{"compound": "ordered Sn0.2Si0.8C", "space_group": "P3m1", "method": "GGA-PBEsol", "formation energy [eV per atom]": 0.05}
{"compound": "C2N2O", "space_group": "Cmce", "method": "r2SCAN+D3(BJ)", "remark": "doubtful: two programs disagree under rVV10", "volume [Å³ per atom]": 16.5}
{"compound": "ordered Sn0.375Ge0.625S", "space_group": "Cm", "system": "ordered, space group Cm, 38% unlike pairs", "method": "MACE-MPA-0 (machine-learned potential)", "volume [Å³ per atom]": 22.7}
{"compound": "Nb6AlSb", "space_group": "Pm-3", "method": "PET-OMAD-S (machine-learned potential)", "formation energy [eV per atom]": -0.26}
{"compound": "SrMnP", "space_group": "P4/nmm", "method": "r2SCAN meta-GGA", "net magnetic moment [μB per atom]": 0.67}
{"compound": "BaCdZn2", "space_group": "R3m", "method": "HISS", "volume [Å³ per atom]": 27.8}
{"compound": "Zr3NbCN3", "space_group": "Amm2", "method": "GGA-PBEsol", "remark": "without LO-TO splitting", "highest zone-center phonon frequency [cm⁻¹]": 636}
{"compound": "tetragonal zircon BiVO4", "space_group": "I41/amd", "system": "-1.2% biaxial strain in the (001) plane", "method": "r2SCAN meta-GGA", "hole mass (harmonic mean over directions) [m_e]": 0.729, "energy relative to the unstrained cell [meV/atom]": 2.976, "mean in-plane stress, positive in tension [GPa]": -2.543}